Relaxed structures from a DFT study of the fcc Rh(111) / about 10 Å of melt-quenched Ta2N / fcc Rh(111) junction

They can include metastable forms and reference structures, such as a clean host or a free molecule. Learned potentials proposed many of the starting structures, and made any amorphous part.

One of the parted halves (Rh48), relaxed in r2SCAN with the first 24 atoms held:
48
Lattice="9.31 0 0 -4.655 8.0626 0 0 0 44" pbc="T T F"
Rh 3.103 0 6.5
Rh 7.758 0 6.5
Rh 0.776 1.344 6.5
Rh 5.431 1.344 6.5
Rh -1.552 2.688 6.5
Rh 3.103 2.688 6.5
Rh 0.776 4.031 6.5
Rh 5.431 4.031 6.5
Rh -1.552 5.375 6.5
Rh 3.103 5.375 6.5
Rh -3.879 6.719 6.5
Rh 0.776 6.719 6.5
Rh 1.552 0 8.694
Rh 6.207 0 8.694
Rh -0.776 1.344 8.694
Rh 3.879 1.344 8.694
Rh 1.552 2.688 8.694
Rh 6.207 2.688 8.694
Rh -0.776 4.031 8.694
Rh 3.879 4.031 8.694
Rh -3.103 5.375 8.694
Rh 1.552 5.375 8.694
Rh -0.776 6.719 8.694
Rh 3.879 6.719 8.694
Rh 0 0 10.844
Rh 4.655 0 10.843
Rh 2.328 1.344 10.843
Rh 6.983 1.344 10.843
Rh 0 2.688 10.844
Rh 4.655 2.688 10.844
Rh -2.327 4.031 10.844
Rh 2.328 4.031 10.843
Rh 0 5.375 10.844
Rh 4.655 5.375 10.843
Rh -2.327 6.719 10.843
Rh 2.328 6.719 10.843
Rh 3.102 0 13.005
Rh 7.757 0 13.006
Rh 0.774 1.344 13.006
Rh 5.429 1.343 13.006
Rh 3.102 2.688 13.006
Rh 7.757 2.688 13.006
Rh 0.775 4.031 13.006
Rh 5.43 4.031 13.006
Rh -1.553 5.375 13.006
Rh 3.102 5.375 13.006
Rh 0.775 6.719 13.006
Rh 5.43 6.719 13.006

One of the parted halves (Rh48, net moment 0.6 μB), relaxed in r2SCAN with the first 24 atoms held:
48
Lattice="9.31 0 0 -4.655 8.0626 0 0 0 44" pbc="T T F"
Rh 3.103 0 6.5
Rh 7.758 0 6.5
Rh 0.776 1.344 6.5
Rh 5.431 1.344 6.5
Rh -1.552 2.688 6.5
Rh 3.103 2.688 6.5
Rh 0.776 4.031 6.5
Rh 5.431 4.031 6.5
Rh -1.552 5.375 6.5
Rh 3.103 5.375 6.5
Rh -3.879 6.719 6.5
Rh 0.776 6.719 6.5
Rh 1.552 0 8.694
Rh 6.207 0 8.694
Rh -0.776 1.344 8.694
Rh 3.879 1.344 8.694
Rh 1.552 2.688 8.694
Rh 6.207 2.688 8.694
Rh -0.776 4.031 8.694
Rh 3.879 4.031 8.694
Rh -3.103 5.375 8.694
Rh 1.552 5.375 8.694
Rh -0.776 6.719 8.694
Rh 3.879 6.719 8.694
Rh 0 0.001 10.857
Rh 4.654 0 10.857
Rh 2.326 1.344 10.857
Rh 6.982 1.344 10.857
Rh -0.001 2.687 10.857
Rh 4.654 2.688 10.857
Rh -2.328 4.031 10.857
Rh 2.327 4.031 10.857
Rh -0.001 5.375 10.857
Rh 4.655 5.375 10.857
Rh -2.328 6.719 10.857
Rh 2.327 6.719 10.857
Rh 3.104 -0.001 13.021
Rh 7.759 0 13.021
Rh 0.776 1.343 13.021
Rh 5.431 1.344 13.021
Rh -1.552 2.688 13.021
Rh 3.104 2.688 13.021
Rh 0.777 4.031 13.022
Rh 5.431 4.032 13.021
Rh -1.552 5.375 13.021
Rh 3.104 5.376 13.021
Rh -3.878 6.72 13.021
Rh 0.776 6.719 13.021

One of the parted halves (N18Rh72Ta36), relaxed in r2SCAN with the first 24 atoms held:
126
Lattice="9.31 0 0 -4.655 8.0626 0 0 0 44" pbc="T T F"
Rh 4.068 0.281 34.284
Rh 8.723 0.281 34.284
Rh 1.741 1.625 34.284
Rh 6.396 1.625 34.284
Rh -0.587 2.968 34.284
Rh 4.068 2.968 34.284
Rh 1.741 4.312 34.284
Rh 6.396 4.312 34.284
Rh -0.587 5.656 34.284
Rh 4.068 5.656 34.284
Rh -2.914 7 34.284
Rh 1.741 7 34.284
Rh 2.517 0.281 36.479
Rh 7.172 0.281 36.479
Rh 0.189 1.625 36.479
Rh 4.844 1.625 36.479
Rh 2.517 2.968 36.479
Rh 7.172 2.968 36.479
Rh 0.189 4.312 36.479
Rh 4.844 4.312 36.479
Rh -2.138 5.656 36.479
Rh 2.517 5.656 36.479
Rh 0.189 7 36.479
Rh 4.844 7 36.479
Rh 5.743 1.181 14.093
Rh 3.079 7.263 14.542
Rh 1.031 5.408 14.904
Rh 5.382 5.658 15.171
Rh 3.283 3.833 15.417
Rh 7.876 1.565 15.466
Rh -1.564 4.178 15.48
Rh 0.753 2.88 15.692
Rh -1.594 6.834 15.844
Ta 0.794 7.789 15.884
Rh 0.731 0.139 16.178
Rh 5.604 2.756 16.174
Rh 3.293 1.399 16.377
Ta 3.201 5.966 16.528
Ta 0.066 5.117 17.22
Ta 6.164 5.154 17.471
Ta -1.411 2.643 17.8
Ta 1.442 2.617 18.074
Ta 3.86 3.734 18.062
N 1.945 4.744 18.212
Ta -1.554 7.648 18.271
Ta 5.347 1.442 18.37
Ta -0.037 0.106 18.507
N 7.344 0.757 18.636
Ta 1.827 6.95 18.688
N -0.208 6.17 18.996
N -3.067 6.55 19.071
N 1.601 0.999 19.472
Ta -1.263 4.689 20.045
Ta 4.607 5.757 20.024
Ta 2.004 4.619 20.332
Ta 3.362 1.631 20.385
Ta 5.617 3.302 20.599
Ta 0.365 2.414 20.676
Ta 7.094 1.128 20.779
Ta 0.159 7.246 20.752
Ta -3.046 7.617 21.101
N -1.634 3.119 21.5
N 3.383 5.552 21.598
N -1.369 5.967 21.66
N 3.988 2.901 21.882
N 0.517 0.815 22.262
Ta 2.299 6.891 22.651
Ta 0.416 4.957 22.849
N 7.034 0.855 22.949
Ta 2.175 2.419 22.852
Ta 5.057 1.457 23.026
Ta -2.322 4.512 23.006
Ta 4.288 4.519 23.172
Ta -1.325 7.41 23.179
Ta -0.659 2.2 23.282
N 2.189 4.34 23.797
N 3.724 6.801 24.216
Ta -3.936 7.999 24.244
N -0.872 5.516 24.359
N 1.046 2.031 24.635
N 7.481 2.962 24.756
N 5.163 1.223 25.091
N -2.001 7.743 25.158
Ta 7.247 0.624 25.252
Ta 2.977 1.621 25.518
Ta 5.599 3.184 25.534
Ta 0.143 3.851 25.526
Ta 2.736 5.499 25.472
Ta 0.137 7.188 25.48
Ta -2.47 5.807 25.713
Rh 8.749 0.306 27.341
Rh 1.781 7.032 27.509
Rh 4.052 2.94 27.63
Rh 1.751 4.268 27.596
Rh 4.138 5.643 27.601
Rh -0.587 5.658 27.605
Rh 6.44 1.63 27.707
Rh -0.591 2.929 27.738
Rh 6.382 4.275 27.746
Rh 4.059 0.286 27.795
Rh 1.738 1.607 27.769
Rh -2.97 7.068 27.805
Rh 7.191 0.262 29.877
Rh 0.168 1.609 29.947
Rh 4.855 1.632 29.918
Rh 2.501 2.977 29.924
Rh 0.193 4.308 29.902
Rh 4.833 4.319 29.93
Rh -2.129 5.675 29.94
Rh 2.518 5.659 29.87
Rh 0.211 6.978 29.903
Rh 4.819 6.991 29.92
Rh 2.523 0.289 29.982
Rh 7.176 2.965 29.95
Rh 0.959 0.28 32.133
Rh 5.625 0.282 32.109
Rh 3.296 1.631 32.13
Rh 7.943 1.618 32.132
Rh 0.961 2.966 32.128
Rh 5.615 2.967 32.12
Rh -1.364 4.313 32.114
Rh 3.287 4.312 32.11
Rh 0.97 5.655 32.095
Rh 5.617 5.657 32.126
Rh -1.358 7.004 32.124
Rh 3.288 6.999 32.101
